DFT results

| Formula | Symmetry | Method | Result |
|---|---|---|---|
| CsRbOsO4 | I-4 | HSE | ρ 4.033 g/cm³; ⟨d_NN⟩ 2.109 Å; lattice parameter a 6.750 Å; c lattice constant 8.542 Å; Rb–neighbour distance averaged over the 4 closest atoms 2.828 Å; Cs–neighbour distance averaged over the 4 closest atoms 3.043 Å |
| Cr₃MoB₄ | Cm | r²SCAN | ρ 6.953 g/cm³; ⟨d_NN⟩ 1.984 Å; lattice parameter a 5.957 Å; lattice parameter b 5.908 Å; c lattice constant 4.275 Å; lattice angle β of the conventional cell 110.4 ° |
| BaCu₂AgIn | I4mm | r²SCAN | ρ 6.990 g/cm³; ⟨d_NN⟩ 2.795 Å; lattice parameter a 4.817 Å; c lattice constant 9.973 Å; Ag–neighbour distance averaged over the 4 closest atoms 2.643 Å; Cu–neighbour distance averaged over the 4 closest atoms 2.636 Å |
| Li₈SO₃ | Pm-3m | GGA-PBEsol | ρ 1.927 g/cm³; ⟨d_NN⟩ 2.092 Å; lattice parameter a 4.888 Å; S–neighbour distance averaged over the 8 closest atoms 2.240 Å; O–neighbour distance averaged over the 8 closest atoms 2.079 Å |